Calculated properties

- amorphous ternary oxide containing indium and zinc in a mole ratio of 1 to 5, O atom (neighbours Zn at 1.94 Å (which has 4 O), Zn at 1.97 Å (5 O), Zn at 2.10 Å (5 O), In at 2.12 Å (6 O)), defect-free, quenched sample 2, 1 eV broadening, energy scale calibrated to ZnO's measured peak: LAK with a full core hole on r2SCAN geometries (remark: such values missed their lab check; a learned potential made the glass) photon energy at which the O K-edge absorption cross section first reaches 0.25 Mb 532.20 eV, centre of gravity of the oxygen K-edge X-ray absorption spectrum over 528–548 eV 538.47 eV, position of the 1st of 2 absorption peaks at the O K edge 534.6 eV, E_peak (O K-edge XAS, 2nd of 2 peaks) 536.5 eV
- amorphous ternary oxide containing gallium and zinc in a mole ratio of 1 to 2, O atom (neighbours Ga at 1.83 Å (which has 4 O), Ga at 1.83 Å (4 O), Ga at 2.08 Å (5 O)), defect-free, quenched sample 1, 1 eV broadening, energy scale calibrated to ZnO's measured peak: r2SCAN with half a core hole (remark: such values missed their lab check; a learned potential made the glass) photon energy at which the O K-edge absorption cross section first reaches 0.25 Mb 532.61 eV, centre of gravity of the oxygen K-edge X-ray absorption spectrum over 528–548 eV 539.15 eV, position of the 1st of 4 absorption peaks at the O K edge 536.4 eV, E_peak (O K-edge XAS, 2nd of 4 peaks) 538.2 eV, energy position of peak 3 of 4 in the O K-edge absorption spectrum 541.9 eV, X-ray absorption peak energy Ep (O K edge, 4th of 4 peaks) 545.4 eV
- amorphous ternary oxide containing indium and gallium in a mole ratio of 3 to 1, random O atom, defect-free: r2SCAN with half a core hole (remark: such values missed their lab check; a learned potential made the glass) photon energy at which the O K-edge absorption cross-section rises to 0.25 Mb (mean of the 11 sites where the absorber is bonded to 3 In, 1 eV broadening, calibrated on the experimental ZnO peak) 531.25 eV, mean O K-edge leading-edge position at 0.25 Mb for the 16 sites with 3 In and 1 Ga in the first coordination shell (1 eV broadening, calibrated to the experimental ZnO peak position) 532.01 eV, photon energy at which the O K-edge absorption cross-section rises to 0.25 Mb (mean of the 11 sites where the absorber is bonded to 4 In, 1 eV broadening, calibrated on the experimental ZnO peak) 531.50 eV, mean O K-edge leading-edge position at 0.25 Mb for the 8 sites with 1 In and 2 Ga in the first coordination shell (1 eV broadening, calibrated to the experimental ZnO peak position) 532.29 eV, centre of gravity of the oxygen K-edge absorption spectrum over 528–548 eV, with 1 eV broadening and calibration to the measured peak of ZnO, averaged across 64 sites 538.60 eV, spectral centre of mass of the O K-edge absorption (528 to 548 eV, 1 eV smearing, calibrated using the measured peak of ZnO, minimum among 64 sites) 538.01 eV
- amorphous InGaZnO_x (In/Ga/Zn molar ratio 1/4/1), O atom (neighbours Ga at 1.85 Å (which has 4 O), Ga at 1.90 Å (5 O), In at 2.12 Å (6 O); 3.77 Å from the defect) at an O vacancy (charge +2; the missing O was bonded to 2 Ga and 1 Zn; nearest metals Zn at 2.0 Å, Ga at 2.4 Å, Ga at 3.0 Å, Zn at 3.5 Å and In at 3.6 Å), 1 eV broadening, energy scale calibrated to ZnO's measured peak: LAK with a full core hole on r2SCAN geometries (remark: such values missed their lab check; a learned potential made the glass) photon energy at which the O K-edge absorption cross section first reaches 0.25 Mb 532.14 eV, centre of gravity of the oxygen K-edge X-ray absorption spectrum over 528–548 eV 539.18 eV, position of the 1st of 2 absorption peaks at the O K edge 534.0 eV, E_peak (O K-edge XAS, 2nd of 2 peaks) 540.2 eV
- low-density amorphous InGaZnO4 (5.24 g/cm³), O atom (of those within 4 Å) whose 1s level changes most at an O vacancy (charge 0): r2SCAN with half a core hole (remark: such values missed their lab check; a learned potential made the glass; some sites aren't minima in HSE06; some sites include a lasting rearrangement of the glass) site-averaged O K-edge XANES onset energy (33 sites, 0.25 Mb cross-section criterion, 1 eV broadening, energy scale aligned with the measured ZnO peak) 531.72 eV, photon energy at which the O K-edge absorption cross-section rises to 0.25 Mb (lowest of 33 sites, 1 eV broadening, calibrated on the experimental ZnO peak) 530.64 eV, 33-site maximum of the O K-shell photoabsorption threshold Eth (0.25 Mb crossing, 1 eV smearing, calibrated to the experimental ZnO peak position) 532.61 eV, 1σ spread in the O K-edge onset energy across 33 sites 0.56 eV, mean O K-edge leading-edge position at 0.25 Mb for the 4 sites with 1 Ga and 2 Zn in the first coordination shell (1 eV broadening, calibrated to the experimental ZnO peak position) 532.06 eV, mean O K-edge leading-edge position at 0.25 Mb for the 3 sites with 1 Ga and 3 Zn in the first coordination shell (1 eV broadening, calibrated to the experimental ZnO peak position) 532.27 eV
- amorphous InGaZnO_x (In/Ga/Zn molar ratio 3/2/1), O atom (neighbours Ga at 1.84 Å (which has 4 O), Ga at 1.92 Å (5 O), In at 2.08 Å (6 O)), defect-free, quenched sample 3, 1 eV broadening, energy scale calibrated to ZnO's measured peak: r2SCAN with a full core hole (remark: such values missed their lab check; a learned potential made the glass) photon energy at which the O K-edge absorption cross section first reaches 0.25 Mb 532.17 eV, centre of gravity of the oxygen K-edge X-ray absorption spectrum over 528–548 eV 538.86 eV, position of the 1st of 4 absorption peaks at the O K edge 534.0 eV, E_peak (O K-edge XAS, 2nd of 4 peaks) 536.2 eV, energy position of peak 3 of 4 in the O K-edge absorption spectrum 538.4 eV, X-ray absorption peak energy Ep (O K edge, 4th of 4 peaks) 541.7 eV
- amorphous ternary oxide containing indium and gallium in a mole ratio of 1 to 5, O atom (neighbours Ga at 1.85 Å (which has 5 O), In at 2.04 Å (6 O), In at 2.24 Å (6 O)), defect-free, quenched sample 2, 1 eV broadening, energy scale calibrated to ZnO's measured peak: LAK with a full core hole on r2SCAN geometries (remark: such values missed their lab check; a learned potential made the glass) photon energy at which the O K-edge absorption cross section first reaches 0.25 Mb 531.74 eV, centre of gravity of the oxygen K-edge X-ray absorption spectrum over 528–548 eV 538.44 eV, position of the 1st of 4 absorption peaks at the O K edge 534.1 eV, E_peak (O K-edge XAS, 2nd of 4 peaks) 538.1 eV, energy position of peak 3 of 4 in the O K-edge absorption spectrum 539.5 eV, X-ray absorption peak energy Ep (O K edge, 4th of 4 peaks) 544.9 eV
- amorphous In-Ga-Zn oxide (In:Ga:Zn = 2:1:3), O atom (neighbours Ga at 1.91 Å (which has 4 O), Zn at 1.96 Å (4 O), Zn at 2.04 Å (4 O), Zn at 2.07 Å (4 O); 2.21 Å from the defect) at an O vacancy (charge +2; the missing O was bonded to 2 Ga and 2 Zn; nearest metals Ga at 2.1 Å, Zn at 2.2 Å, Zn at 2.4 Å, Ga at 2.4 Å and Zn at 3.2 Å), 1 eV broadening, energy scale calibrated to ZnO's measured peak: r2SCAN with a full core hole (remark: such values missed their lab check; a learned potential made the glass) photon energy at which the O K-edge absorption cross section first reaches 0.25 Mb 532.00 eV, centre of gravity of the oxygen K-edge X-ray absorption spectrum over 528–548 eV 539.00 eV, position of the 1st of 3 absorption peaks at the O K edge 533.6 eV, E_peak (O K-edge XAS, 2nd of 3 peaks) 537.5 eV, energy position of peak 3 of 3 in the O K-edge absorption spectrum 544.3 eV
- amorphous ternary oxide containing indium and zinc in a mole ratio of 1 to 1, mean spectrum of 8 random O atoms, defect-free, quenched sample 6, 1 eV broadening, energy scale calibrated to ZnO's measured peak: r2SCAN with a full core hole (remark: such values missed their lab check; a learned potential made the glass) photon energy at which the O K-edge absorption cross section first reaches 0.25 Mb 531.79 eV, centre of gravity of the oxygen K-edge X-ray absorption spectrum over 528–548 eV 538.37 eV, O K-edge absorption peak energy (single peak) 534.0 eV
- amorphous InGaZnO_x (In/Ga/Zn molar ratio 1/3/2), O atom (neighbours Ga at 1.84 Å (which has 4 O), Zn at 1.98 Å (4 O), Ga at 2.01 Å (5 O), Zn at 2.16 Å (5 O)), defect-free, quenched sample 6, 1 eV broadening, energy scale calibrated to ZnO's measured peak: LAK with a full core hole on r2SCAN geometries (remark: such values missed their lab check; a learned potential made the glass) photon energy at which the O K-edge absorption cross section first reaches 0.25 Mb 532.84 eV, centre of gravity of the oxygen K-edge X-ray absorption spectrum over 528–548 eV 538.74 eV, position of the 1st of 3 absorption peaks at the O K edge 535.4 eV, E_peak (O K-edge XAS, 2nd of 3 peaks) 541.7 eV, energy position of peak 3 of 3 in the O K-edge absorption spectrum 546.0 eV
- amorphous In-Ga-Zn oxide (In:Ga:Zn = 3:1:1), O atom (neighbours Zn at 1.91 Å (which has 4 O), Zn at 1.97 Å (3 O), In at 2.04 Å (4 O); 2.39 Å from the defect) at an O vacancy (charge 0; the missing O was bonded to 2 In and 2 Zn; nearest metals Zn at 1.6 Å, Zn at 1.8 Å, In at 1.8 Å, In at 2.5 Å and Zn at 3.7 Å), 1 eV broadening, energy scale calibrated to ZnO's measured peak: LAK with a full core hole on r2SCAN geometries (remark: such values missed their lab check; a learned potential made the glass) photon energy at which the O K-edge absorption cross section first reaches 0.25 Mb 530.46 eV, centre of gravity of the oxygen K-edge X-ray absorption spectrum over 528–548 eV 538.38 eV, position of the 1st of 3 absorption peaks at the O K edge 532.0 eV, E_peak (O K-edge XAS, 2nd of 3 peaks) 534.1 eV, energy position of peak 3 of 3 in the O K-edge absorption spectrum 536.8 eV
- amorphous In-Zn oxide (In:Zn = 2:1), O atom (neighbours In at 2.07 Å (which has 5 O), In at 2.10 Å (5 O), In at 2.13 Å (5 O); 2.63 Å from the defect) at an O vacancy (charge 0; the missing O was bonded to 3 In and 1 Zn; nearest metals In at 1.6 Å, In at 2.1 Å, In at 2.4 Å, Zn at 2.7 Å and In at 3.7 Å), 1 eV broadening, energy scale calibrated to ZnO's measured peak: r2SCAN with half a core hole (remark: such values missed their lab check; a learned potential made the glass; it may ionize in a larger cell) photon energy at which the O K-edge absorption cross section first reaches 0.25 Mb 531.02 eV, centre of gravity of the oxygen K-edge X-ray absorption spectrum over 528–548 eV 538.26 eV, position of the 1st of 6 absorption peaks at the O K edge 532.8 eV, E_peak (O K-edge XAS, 2nd of 6 peaks) 534.7 eV, energy position of peak 3 of 6 in the O K-edge absorption spectrum 536.6 eV, X-ray absorption peak energy Ep (O K edge, 4th of 6 peaks) 539.9 eV
- amorphous In-Ga oxide (In:Ga = 1:2), O atom (neighbours Ga at 1.80 Å (which has 4 O), In at 2.10 Å (5 O), In at 2.31 Å (6 O)), defect-free, quenched sample 8, 1 eV broadening, energy scale calibrated to ZnO's measured peak: r2SCAN with half a core hole (remark: such values missed their lab check; a learned potential made the glass) photon energy at which the O K-edge absorption cross section first reaches 0.25 Mb 531.82 eV, centre of gravity of the oxygen K-edge X-ray absorption spectrum over 528–548 eV 538.64 eV, position of the 1st of 3 absorption peaks at the O K edge 533.7 eV, E_peak (O K-edge XAS, 2nd of 3 peaks) 537.3 eV, energy position of peak 3 of 3 in the O K-edge absorption spectrum 542.7 eV
- amorphous InGaZnO_x (In/Ga/Zn molar ratio 1/2/1), O atom (neighbours Ga at 1.83 Å (which has 4 O), Ga at 1.86 Å (4 O), In at 2.14 Å (6 O)), defect-free, quenched sample 6, 1 eV broadening, energy scale calibrated to ZnO's measured peak: r2SCAN with a full core hole (remark: such values missed their lab check; a learned potential made the glass) photon energy at which the O K-edge absorption cross section first reaches 0.25 Mb 532.34 eV, centre of gravity of the oxygen K-edge X-ray absorption spectrum over 528–548 eV 538.80 eV, position of the 1st of 3 absorption peaks at the O K edge 533.9 eV, E_peak (O K-edge XAS, 2nd of 3 peaks) 536.0 eV, energy position of peak 3 of 3 in the O K-edge absorption spectrum 538.4 eV
- amorphous InGaZnO_x (In/Ga/Zn molar ratio 2/1/1), O atom (of those within 4 Å) whose 1s level changes most at an O vacancy (charge 0): r2SCAN with half a core hole (remark: such values missed their lab check; a learned potential made the glass; some sites may ionize in a larger cell; some sites include a lasting rearrangement of the glass) site-averaged O K-edge XANES onset energy (33 sites, 0.25 Mb cross-section criterion, 1 eV broadening, energy scale aligned with the measured ZnO peak) 531.23 eV, photon energy at which the O K-edge absorption cross-section rises to 0.25 Mb (lowest of 33 sites, 1 eV broadening, calibrated on the experimental ZnO peak) 530.36 eV, 33-site maximum of the O K-shell photoabsorption threshold Eth (0.25 Mb crossing, 1 eV smearing, calibrated to the experimental ZnO peak position) 532.05 eV, 1σ spread in the O K-edge onset energy across 33 sites 0.42 eV, mean O K-edge leading-edge position at 0.25 Mb for the 4 sites with 2 In and 1 Ga in the first coordination shell (1 eV broadening, calibrated to the experimental ZnO peak position) 531.55 eV, mean O K-edge NEXAFS onset of the 6 sites having 2 In, 1 Ga and 1 Zn as bonded neighbours (threshold of 0.25 Mb, spectra broadened by 1 eV and calibrated to the experimental peak of ZnO) 531.55 eV
- amorphous InGaZnO_x (In/Ga/Zn molar ratio 10/1/1), O atom (neighbours Zn at 1.91 Å (which has 4 O), In at 2.11 Å (6 O), In at 2.14 Å (6 O)), defect-free, quenched sample 6, 1 eV broadening, energy scale calibrated to ZnO's measured peak: LAK with a full core hole on r2SCAN geometries (remark: such values missed their lab check; a learned potential made the glass) photon energy at which the O K-edge absorption cross section first reaches 0.25 Mb 531.24 eV, centre of gravity of the oxygen K-edge X-ray absorption spectrum over 528–548 eV 538.14 eV, position of the 1st of 3 absorption peaks at the O K edge 533.1 eV, E_peak (O K-edge XAS, 2nd of 3 peaks) 537.8 eV, energy position of peak 3 of 3 in the O K-edge absorption spectrum 545.9 eV
- amorphous ternary oxide containing indium and zinc in a mole ratio of 5 to 1, O atom (neighbours In at 2.04 Å (which has 5 O), In at 2.12 Å (5 O), In at 2.27 Å (6 O), Zn at 2.35 Å (5 O); 2.58 Å from the defect) at an O vacancy (charge +2; the missing O was bonded to 3 In and 1 Zn; nearest metals Zn at 2.1 Å, In at 2.4 Å, In at 2.5 Å, In at 2.6 Å and In at 3.1 Å), 1 eV broadening, energy scale calibrated to ZnO's measured peak: r2SCAN with a full core hole (remark: such values missed their lab check; a learned potential made the glass) photon energy at which the O K-edge absorption cross section first reaches 0.25 Mb 531.11 eV, centre of gravity of the oxygen K-edge X-ray absorption spectrum over 528–548 eV 538.07 eV, position of the 1st of 3 absorption peaks at the O K edge 533.5 eV, E_peak (O K-edge XAS, 2nd of 3 peaks) 537.6 eV, energy position of peak 3 of 3 in the O K-edge absorption spectrum 541.2 eV
- amorphous In-Zn oxide (In:Zn = 1:2), O atom (neighbours Zn at 1.95 Å (which has 4 O), Zn at 1.98 Å (4 O), In at 2.09 Å (5 O), In at 2.21 Å (5 O)), defect-free, quenched sample 3, 1 eV broadening, energy scale calibrated to ZnO's measured peak: r2SCAN with a full core hole (remark: such values missed their lab check; a learned potential made the glass) photon energy at which the O K-edge absorption cross section first reaches 0.25 Mb 531.78 eV, centre of gravity of the oxygen K-edge X-ray absorption spectrum over 528–548 eV 538.70 eV, position of the 1st of 4 absorption peaks at the O K edge 533.2 eV, E_peak (O K-edge XAS, 2nd of 4 peaks) 536.3 eV, energy position of peak 3 of 4 in the O K-edge absorption spectrum 537.6 eV, X-ray absorption peak energy Ep (O K edge, 4th of 4 peaks) 545.8 eV
- amorphous ternary oxide containing indium and zinc in a mole ratio of 1 to 3, O atom (of those within 4 Å) whose 1s level changes most at an O vacancy (charge 0): r2SCAN with half a core hole (remark: such values missed their lab check; a learned potential made the glass; most sites may ionize in a larger cell; some sites aren't minima in HSE06; some sites include a lasting rearrangement of the glass) site-averaged O K-edge XANES onset energy (27 sites, 0.25 Mb cross-section criterion, 1 eV broadening, energy scale aligned with the measured ZnO peak) 531.35 eV, photon energy at which the O K-edge absorption cross-section rises to 0.25 Mb (lowest of 27 sites, 1 eV broadening, calibrated on the experimental ZnO peak) 530.61 eV, 27-site maximum of the O K-shell photoabsorption threshold Eth (0.25 Mb crossing, 1 eV smearing, calibrated to the experimental ZnO peak position) 532.31 eV, 1σ spread in the O K-edge onset energy across 27 sites 0.41 eV, mean O K-edge leading-edge position at 0.25 Mb for the 3 sites with 2 In and 2 Zn in the first coordination shell (1 eV broadening, calibrated to the experimental ZnO peak position) 531.38 eV, mean O K-edge leading-edge position at 0.25 Mb for the 4 sites with 3 In and 1 Zn in the first coordination shell (1 eV broadening, calibrated to the experimental ZnO peak position) 530.97 eV
- amorphous In-Ga-Zn oxide (In:Ga:Zn = 1:3:6), O atom (neighbours Ga at 1.84 Å (which has 4 O), Zn at 1.96 Å (4 O), In at 2.16 Å (5 O)), defect-free, quenched sample 7, 1 eV broadening, energy scale calibrated to ZnO's measured peak: r2SCAN with a full core hole (remark: such values missed their lab check; a learned potential made the glass) photon energy at which the O K-edge absorption cross section first reaches 0.25 Mb 531.94 eV, centre of gravity of the oxygen K-edge X-ray absorption spectrum over 528–548 eV 538.25 eV, position of the 1st of 2 absorption peaks at the O K edge 533.9 eV, E_peak (O K-edge XAS, 2nd of 2 peaks) 536.6 eV
- amorphous InGaZnO_x (In/Ga/Zn molar ratio 2/3/1), O atom (of a hydroxyl; neighbours In at 2.20 Å (which has 6 O), In at 2.22 Å (6 O); H at 0.974 Å; 0.97 Å from the defect) at interstitial H (charge +1; as a hydroxyl; nearest metals Ga at 2.6 Å, In at 2.7 Å, In at 2.7 Å, Zn at 3.2 Å and Ga at 3.2 Å), 1 eV broadening, energy scale calibrated to ZnO's measured peak: r2SCAN with half a core hole (remark: such values missed their lab check; a learned potential made the glass; includes a lasting rearrangement of the glass) photon energy at which the O K-edge absorption cross section first reaches 0.25 Mb 533.36 eV, centre of gravity of the oxygen K-edge X-ray absorption spectrum over 528–548 eV 539.59 eV, position of the 1st of 2 absorption peaks at the O K edge 534.8 eV, E_peak (O K-edge XAS, 2nd of 2 peaks) 538.4 eV
- amorphous ternary oxide containing gallium and zinc in a mole ratio of 1 to 1, O atom (neighbours Ga at 1.81 Å (which has 4 O), Zn at 1.87 Å (3 O), Zn at 1.93 Å (4 O); 3.08 Å from the defect) at an O vacancy (charge +2; the missing O was bonded to 3 Ga; nearest metals Ga at 1.8 Å, Ga at 2.2 Å, Ga at 2.5 Å, Zn at 2.9 Å and Zn at 3.8 Å), 1 eV broadening, energy scale calibrated to ZnO's measured peak: LAK with a full core hole on r2SCAN geometries (remark: such values missed their lab check; a learned potential made the glass; includes a lasting rearrangement of the glass) photon energy at which the O K-edge absorption cross section first reaches 0.25 Mb 532.21 eV, centre of gravity of the oxygen K-edge X-ray absorption spectrum over 528–548 eV 538.74 eV, position of the 1st of 5 absorption peaks at the O K edge 533.7 eV, E_peak (O K-edge XAS, 2nd of 5 peaks) 535.4 eV, energy position of peak 3 of 5 in the O K-edge absorption spectrum 539.6 eV, X-ray absorption peak energy Ep (O K edge, 4th of 5 peaks) 542.9 eV
- amorphous ternary oxide containing gallium and zinc in a mole ratio of 5 to 1, O atom (neighbours Ga at 1.79 Å (which has 4 O), Zn at 1.96 Å (4 O), Zn at 1.99 Å (4 O), Zn at 2.38 Å (5 O)), defect-free, quenched sample 6, 1 eV broadening, energy scale calibrated to ZnO's measured peak: LAK with a full core hole on r2SCAN geometries (remark: such values missed their lab check; a learned potential made the glass) photon energy at which the O K-edge absorption cross section first reaches 0.25 Mb 532.09 eV, centre of gravity of the oxygen K-edge X-ray absorption spectrum over 528–548 eV 538.45 eV, O K-edge absorption peak energy (single peak) 535.0 eV
- a-In2O3, O atom (of a hydroxyl; neighbours In at 2.19 Å (which has 5 O), In at 2.31 Å (6 O), In at 2.47 Å (5 O); H at 0.974 Å; 0.97 Å from the defect) at interstitial H (charge +1; as a hydroxyl; nearest metals In at 2.6 Å, In at 2.7 Å, In at 3.1 Å, In at 3.3 Å and In at 3.4 Å), 1 eV broadening, energy scale calibrated to ZnO's measured peak: r2SCAN with half a core hole (remark: such values missed their lab check; a learned potential made the glass; includes a lasting rearrangement of the glass) photon energy at which the O K-edge absorption cross section first reaches 0.25 Mb 533.23 eV, centre of gravity of the oxygen K-edge X-ray absorption spectrum over 528–548 eV 539.82 eV, position of the 1st of 4 absorption peaks at the O K edge 534.8 eV, E_peak (O K-edge XAS, 2nd of 4 peaks) 536.2 eV, energy position of peak 3 of 4 in the O K-edge absorption spectrum 539.5 eV, X-ray absorption peak energy Ep (O K edge, 4th of 4 peaks) 546.7 eV